Simulation summary

compound & space group & theory & incompressibility [GPa] \\
\hline
ZrPt3 & I4/mmm, no. 139 & SevenNet-0 (machine-learned potential) & 208 \\
SrTaNiAs2 & I-4m2, no. 119 & MACE-MPA-0 (machine-learned potential) & 71 \\